Relaxed structures from a DFT study of an O vacancy near the interface of nitrided SiO2 on Si(001)

They can include metastable forms and reference structures, such as a clean host or a free molecule. Learned potentials proposed many of the starting structures, and made any amorphous part.

A periodic cell (H10N18O157Si338), relaxed in HSE06:
523
Lattice="12.1738 12.1738 0 -12.1738 12.1738 0 0.1774 0.0424 29.7856" pbc="T T T"
O 0.737 5.751 0.164
O -7.308 9.826 0.175
O 4.877 9.826 0.178
O 0.733 17.929 0.159
Si -1.476 11.729 0.344
O -4.958 14.762 0.344
O 7.204 14.766 0.349
Si 10.694 11.727 0.35
Si -10.563 12.467 0.385
Si 1.608 12.47 0.379
Si 4.024 5.373 0.582
Si -1.409 7.877 0.617
Si -5.816 10.357 0.62
Si 6.371 10.354 0.614
Si -3.411 15.218 0.582
Si 8.75 15.226 0.585
Si 4.017 17.545 0.579
Si -1.409 20.065 0.616
O 1.288 3.399 0.671
Si -8.761 9.263 0.713
Si 3.425 9.267 0.721
Si -6.393 14.087 0.692
Si 5.771 14.082 0.686
O 1.276 15.574 0.669
Si -3.677 19.157 0.747
Si -3.678 6.982 0.751
Si 0.07 6.336 1.581
Si 0.067 18.516 1.576
Si 1.411 2.202 1.777
Si -1.232 9.878 1.819
Si -2.382 13.429 1.755
Si 9.787 13.434 1.75
Si 1.404 14.376 1.774
Si -1.237 22.055 1.832
Si -3.565 4.96 1.92
Si 3.754 7.287 1.894
Si -4.828 8.636 1.91
Si 7.35 8.635 1.913
Si -7.317 15.835 1.93
Si 4.849 15.832 1.925
Si -3.559 17.132 1.912
Si 3.749 19.46 1.889
Si -9.757 10.922 1.964
Si 2.421 10.927 1.961
Si -6.075 12.201 2.015
Si 6.102 12.199 2.009
Si -0.535 1.838 3.119
Si -1.613 5.439 3.111
Si 1.837 6.755 3.141
Si -0.535 14.011 3.123
Si -1.613 17.616 3.108
Si 1.834 18.929 3.139
Si -4.15 12.782 3.229
Si 8.022 12.786 3.228
Si -5.434 16.495 3.219
Si 6.731 16.493 3.22
Si -6.62 7.913 3.252
Si 5.558 7.914 3.254
Si -3.01 9.282 3.251
Si 9.16 9.283 3.259
Si 0.598 10.3 3.251
Si -7.941 11.633 3.306
Si 4.237 11.634 3.303
Si -9.093 15.14 3.273
Si 3.075 15.14 3.271
Si 0.597 22.474 3.257
Si 0.037 0.022 4.542
Si -1.115 3.646 4.538
Si 2.432 4.884 4.5
Si -2.318 7.328 4.455
Si 0.039 12.193 4.541
Si -4.793 14.643 4.546
Si 7.377 14.644 4.546
Si -1.116 15.823 4.537
Si 2.428 17.058 4.498
Si -2.318 19.502 4.457
Si -6.029 6.105 4.614
Si 1.251 8.507 4.598
Si -7.277 9.755 4.576
Si 4.898 9.756 4.576
Si -6.024 18.279 4.615
Si 1.25 20.679 4.599
Si -3.595 11.022 4.67
Si 8.575 11.027 4.672
Si -8.472 13.411 4.7
Si 3.702 13.411 4.697
Si -2.966 3.077 5.899
Si 0.665 4.277 5.925
Si 4.272 5.488 5.892
Si -4.147 6.721 5.876
Si -0.573 7.919 5.928
Si -9.086 9.131 5.936
Si 3.089 9.132 5.935
Si -5.451 10.375 5.946
Si 6.721 10.378 5.949
Si -2.965 15.251 5.901
Si 0.664 16.45 5.926
Si 4.268 17.662 5.892
Si -4.145 18.896 5.88
Si -0.574 20.091 5.93
Si -1.742 11.608 5.968
Si 10.43 11.609 5.968
Si -10.336 12.792 5.965
Si 1.839 12.79 5.963
Si -6.598 14.029 5.958
Si 5.573 14.03 5.959
Si 1.266 2.469 7.302
Si -3.571 4.907 7.267
Si 0.049 6.102 7.285
Si 3.695 7.302 7.283
Si -4.797 8.532 7.26
Si 7.376 8.534 7.262
Si -1.151 9.751 7.295
Si -9.699 10.955 7.293
Si 2.477 10.955 7.293
Si -6.029 12.194 7.312
Si 6.142 12.195 7.315
Si -2.363 13.439 7.292
Si 9.808 13.44 7.292
Si 1.266 14.64 7.3
Si -7.254 15.862 7.281
Si 4.917 15.862 7.281
Si -3.57 17.08 7.27
Si 0.047 18.275 7.286
Si 3.692 19.474 7.285
Si -1.153 21.926 7.294
Si -6.633 7.912 8.62
Si 5.54 7.915 8.623
Si -2.989 9.148 8.639
Si 9.184 9.149 8.641
Si -7.869 11.579 8.644
Si 4.303 11.578 8.647
Si -4.185 12.8 8.639
Si 7.987 12.801 8.641
Si -5.419 16.487 8.626
Si 6.754 16.485 8.623
Si -0.552 1.869 8.66
Si 3.1 3.072 8.652
Si -1.763 5.513 8.651
Si 1.875 6.71 8.653
Si 0.675 10.337 8.663
Si -0.549 14.041 8.663
Si 3.097 15.242 8.652
Si -1.763 17.687 8.654
Si 1.871 18.88 8.655
Si 0.672 22.51 8.662
Si -1.14 3.704 10.006
Si 2.515 4.907 10.026
Si -6.02 6.121 10.02
Si 6.155 6.124 10.023
Si -2.382 7.334 10.019
Si 1.269 8.516 10.039
Si -7.266 9.734 9.984
Si 4.907 9.735 9.989
Si -3.59 10.969 9.997
Si 8.582 10.969 9.999
Si -12.107 12.187 9.979
Si 0.072 12.186 9.984
Si -8.481 13.407 9.989
Si 3.689 13.405 9.993
Si -4.8 14.642 9.961
Si 7.371 14.642 9.962
Si -1.137 15.877 10.008
Si 2.509 17.074 10.027
Si -2.384 19.508 10.021
Si 1.263 20.687 10.038
Si -2.978 3.094 11.319
Si -5.437 10.346 11.326
Si 6.736 10.346 11.33
Si -1.743 11.569 11.33
Si 10.429 11.568 11.331
Si -6.637 14.031 11.296
Si 5.535 14.026 11.297
Si -2.976 15.269 11.319
Si 0.689 4.292 11.374
Si 4.334 5.548 11.408
Si -4.197 6.719 11.394
Si -0.567 7.934 11.4
Si 3.094 9.13 11.396
Si -10.295 12.779 11.357
Si 1.882 12.776 11.371
Si 0.688 16.459 11.384
Si 4.331 17.714 11.402
Si -4.198 18.897 11.399
Si -0.572 20.105 11.405
Si 3.093 21.299 11.386
Si -6.084 12.185 12.625
Si 6.088 12.182 12.632
Si -2.326 13.435 12.611
Si 9.842 13.432 12.613
Si 1.323 2.449 12.698
Si -3.58 4.873 12.74
Si 0.053 6.099 12.748
Si -4.826 8.554 12.736
Si 7.346 8.558 12.744
Si -9.741 10.939 12.735
Si 1.321 14.617 12.715
Si 4.992 15.849 12.674
Si -7.177 15.855 12.676
Si -3.58 17.048 12.741
Si 3.723 7.366 12.832
Si -1.166 9.779 12.753
Si 2.442 10.941 12.757
Si 0.048 18.269 12.754
Si 3.717 19.531 12.819
Si -1.171 21.952 12.756
Si -4.204 12.837 13.839
Si 7.966 12.829 13.848
Si -0.515 1.823 14.014
Si -7.895 11.557 14.024
Si -0.521 13.99 14.033
Si -8.976 15.231 14.006
Si 3.202 15.224 14.018
Si -1.749 5.425 14.114
Si 1.835 6.74 14.138
Si -3.005 9.184 14.085
Si 9.165 9.189 14.095
Si 4.292 11.555 14.051
Si -5.393 16.433 14.112
Si 6.778 16.421 14.104
Si -1.755 17.592 14.122
Si 1.835 18.911 14.136
Si -6.597 7.976 14.185
Si 5.58 7.994 14.205
Si 0.621 10.357 14.187
Si 0.624 22.526 14.178
Si -3.632 11.134 15.287
Si 8.542 11.137 15.308
Si -4.754 14.533 15.345
Si 7.418 14.528 15.347
Si 2.534 4.846 15.352
Si -2.378 7.297 15.367
Si -8.406 13.401 15.365
Si 3.777 13.399 15.388
Si 2.529 17.017 15.354
Si -2.383 19.469 15.368
Si -1.117 3.57 15.463
Si -7.202 9.881 15.532
Si 0.024 12.229 15.519
Si 12.208 12.235 15.49
Si -1.127 15.739 15.482
Si -5.996 18.236 15.495
Si 6.172 18.221 15.484
Si 1.193 8.53 15.591
Si 4.996 9.896 15.581
Si 1.193 20.7 15.59
Si -6.405 13.447 16.599
Si 5.779 13.455 16.634
Si 9.38 14.592 16.642
Si 0.89 3.866 16.687
Si 4.178 5.83 16.71
Si -4.238 6.975 16.712
Si -5.54 11.218 16.667
Si -2.05 12.178 16.677
Si 10.147 12.195 16.653
Si -10.3 13.093 16.715
Si 1.875 13.092 16.734
Si -2.804 14.578 16.663
Si 0.887 16.04 16.694
Si 4.175 17.999 16.709
Si -4.235 19.166 16.732
Si 3.201 8.901 16.804
Si 6.674 11.234 16.75
Si 3.205 21.071 16.794
Si -0.79 8.089 16.871
H -1.372 9.461 16.919
Si -0.787 20.24 16.869
H -1.37 21.612 16.949
O 3.716 7.366 17.012
O -4.933 8.482 17.001
O 7.276 8.507 17.043
O 3.723 19.538 17.003
O 1.397 2.403 17.253
O 1.398 14.579 17.264
O 0.728 4.882 17.947
O -9.852 12.147 17.979
O 2.33 12.152 18.002
H -6.582 14.003 17.966
H 5.593 14.048 17.983
O 0.731 17.062 17.951
O -3.155 15.373 18.098
O 9.035 15.412 18.067
O 4.231 5.171 18.204
N -2.202 11.344 18.225
N 10.039 11.379 18.204
O 4.226 17.348 18.206
N -4.978 10.801 18.327
N -9.129 9.498 18.436
N 3.011 9.49 18.448
O 0.423 10.474 18.382
N 7.277 10.808 18.417
O 0.455 22.592 18.401
Si -5.123 9.101 18.503
Si 7.064 9.112 18.55
Si -10.189 10.797 18.812
Si 1.959 10.799 18.819
Si -3.753 6.694 19.007
O -6.584 8.732 19.043
O 5.571 8.785 19.031
Si -3.775 18.839 19.023
Si -3.692 11.659 19.073
Si 8.59 11.701 19.146
Si -0.979 7.474 19.224
Si -0.973 10.579 19.197
O 8.192 13.301 19.229
Si -1.006 19.608 19.21
Si -0.953 22.718 19.179
O -3.973 13.256 19.272
O -4.02 8.288 19.387
Si 0.841 5.227 19.518
O -5.017 5.859 19.545
O 8.103 8.244 19.46
Si -3.793 14.855 19.498
Si 8.379 14.9 19.46
Si 0.838 17.394 19.526
O -5.027 17.967 19.524
Si -8.084 8.744 19.608
Si 4.077 8.748 19.611
Si 3.816 5.592 19.718
N -2.215 6.216 19.662
O 0.431 6.794 19.697
Si 3.809 17.773 19.719
N -2.232 18.348 19.656
O 0.407 18.956 19.717
O 6.902 15.482 19.842
O 3.744 7.195 19.934
O -5.27 15.43 19.888
O 3.715 19.374 19.931
N -1.205 9.02 20.04
N -1.304 21.159 19.984
O 2.342 4.995 20.06
O 2.34 17.167 20.067
O -0.292 4.349 20.269
O -0.29 16.5 20.266
O 1.973 11.041 20.415
O -10.164 11.065 20.4
O 11.332 11.587 20.438
O -0.836 11.702 20.378
Si -5.633 16.876 20.538
Si 6.547 16.915 20.526
O -3.409 11.136 20.585
Si -1.807 4.805 20.683
O 4.944 4.905 20.658
Si -1.805 16.948 20.687
O 4.95 17.107 20.657
N -2.803 3.332 20.759
N -2.784 15.459 20.787
O -8.119 9.618 20.976
O 4.034 9.613 20.986
Si 9.847 11.699 21.129
Si -2.091 11.667 21.402
Si -9.248 10.577 21.637
Si 2.909 10.575 21.647
Si -1.641 21.226 21.705
Si -1.443 9.017 21.776
O 9.658 13.062 21.908
O -4.853 17.152 21.933
O 7.327 17.157 21.928
O -2.369 13.058 22.069
O -1.677 5.306 22.239
O -2.748 8.193 22.244
O 9.871 10.468 22.153
O -1.669 17.479 22.23
O -8.696 11.927 22.325
O 3.471 11.934 22.311
Si -2.866 14.561 22.302
Si 9.267 14.573 22.252
O -2.767 20.22 22.278
O -1.697 10.496 22.412
O -0.283 20.973 22.538
O -0.14 8.481 22.575
O 2.151 21.867 22.732
O 2.149 9.715 22.769
O -4.319 14.407 23.041
O 7.838 14.426 23.047
O -6.335 12.705 23.072
O 5.833 12.694 23.069
O -1.777 2.938 23.261
O -1.777 15.152 23.322
Si -5.134 5.643 23.374
Si -5.154 17.786 23.388
Si -1.188 4.42 23.509
O 5.426 5.47 23.463
O -4.736 7.204 23.529
Si -1.181 16.632 23.525
O 5.444 17.709 23.452
O 0.418 4.385 23.619
Si 0.926 9.114 23.615
Si -7.86 12.488 23.571
Si 4.304 12.486 23.564
O 0.425 16.6 23.616
O -4.796 19.355 23.564
Si 0.871 21.395 23.573
Si -3.435 8.162 23.719
Si -3.469 20.278 23.75
O 2.879 5.239 24.023
Si -5.193 13.405 23.986
Si 6.978 13.399 23.98
O 2.9 17.425 23.993
O -8.335 13.928 24.176
O 3.838 13.93 24.167
O -3.795 9.638 24.314
O 8.368 9.591 24.335
O -4.403 4.775 24.529
O 7.893 12.216 24.544
O -4.393 16.931 24.534
O 1.211 20.121 24.509
O 0.427 22.591 24.549
Si 4.359 5.415 24.642
O 1.385 7.915 24.593
O 0.348 10.28 24.56
O -4.278 12.236 24.573
Si 4.375 17.605 24.624
Si 1.557 4.628 24.726
H -2.515 7.524 24.655
O 4.177 11.386 24.746
Si 1.577 16.833 24.711
H -2.571 19.641 24.706
O -7.964 11.39 24.754
O -1.822 4.955 24.89
O -1.814 17.179 24.901
O 10.27 11.409 25.022
Si 8.714 10.969 25.133
O -1.906 11.438 25.089
Si -3.46 10.988 25.161
O -6 14.133 25.231
O 6.173 14.115 25.231
Si -7.557 14.626 25.448
Si 4.621 14.629 25.435
O 4.54 6.782 25.484
O -7.532 16.246 25.502
O 4.664 16.25 25.464
O 4.534 18.959 25.49
O 1.877 3.298 25.574
Si -3.224 4.621 25.633
O 1.889 15.502 25.562
Si -3.211 16.806 25.64
Si -0.534 10.908 25.742
Si -0.53 23.116 25.723
O 1.113 17.873 25.83
O 1.068 5.652 25.852
O -6.808 9.383 25.934
O 5.355 9.385 25.918
Si 0.818 19.43 25.917
Si 0.863 7.223 25.958
O -0.705 7.418 26.245
Si 4.353 10.65 26.156
Si -7.793 10.661 26.167
O -3.134 15.322 26.278
O 9.007 15.311 26.277
O -0.74 19.544 26.284
Si -6.927 7.85 26.48
Si 5.253 7.852 26.47
O 0.321 12.042 26.502
O 0.281 24.248 26.523
O -9.182 10.037 26.728
O 2.974 9.997 26.716
O -3.823 10.774 26.72
O 8.379 10.788 26.704
O -3.467 5.659 26.823
O 6.72 7.354 26.846
O -3.47 17.839 26.832
O -0.919 22.016 26.83
O -5.464 7.34 26.861
O -0.933 9.86 26.896
N -8.404 14.222 26.916
N 3.773 14.236 26.906
Si 2.286 2.933 27.097
Si 2.285 15.116 27.084
O 1.642 20.042 27.149
O 1.666 7.789 27.225
O -2.983 8.19 27.267
Si -1.386 8.391 27.333
O -7.314 11.763 27.271
O 4.826 11.753 27.261
O -2.988 20.379 27.299
Si -1.389 20.574 27.337
Si -4.036 6.992 27.503
O -1.381 13.68 27.492
O 10.786 13.716 27.524
Si -4.038 19.174 27.509
Si -2.786 14.447 27.604
Si 9.367 14.459 27.615
O 1.153 2.016 27.749
O 4.261 7.925 27.749
Si 2.849 8.729 27.727
O 1.15 14.185 27.712
O 4.236 20.101 27.744
Si 2.836 20.929 27.712
Si 0.043 0.868 27.795
Si 0.058 13.02 27.767
H -4.909 13.523 27.801
H 7.257 13.511 27.828
N -3.945 13.227 27.871
N 8.225 13.224 27.887
O 2.331 4.237 28.081
Si -3.734 11.554 28.136
Si 8.451 11.55 28.129
Si -7.967 13.029 28.069
Si 4.2 13.034 28.057
O 2.319 16.41 28.079
O -0.858 8.091 28.815
O -0.846 20.326 28.823
O -2.679 3.337 28.857
O -2.312 11.341 28.908
O 9.876 11.335 28.898
O -2.646 15.485 28.858
O 7.316 10.841 29.039
O -9.227 12.598 28.994
O 2.94 12.617 28.987
O -6.838 13.668 29.035
O 5.339 13.659 29.022
O -4.205 6.747 29.076
O -4.87 10.855 29.05
O -4.222 18.923 29.08
H 5.103 5.619 29.206
O 2.569 9.175 29.24
H 5.095 17.789 29.201
O 2.551 21.344 29.234
N 0.204 0.124 29.371
N 0.207 12.294 29.354
Si 2.083 4.688 29.635
Si 2.075 16.861 29.633
